{"formula": "orthorhombic RhRu2", "sg": "#63", "xc": "PBEsol", "volume per atom [Å^3/atom]": 13.4}
{"formula": "monoclinic W2ZnMgO8", "sg": "#3", "case": "under biaxial strain of +2% in the (001) plane, other dimensions fixed", "xc": "MACE-MPA-0 (machine-learned potential)", "ΔE vs. the undeformed cell [meV atom⁻¹]": 7.648, "average in-plane stress (tensile positive) [GPa]": 4.915}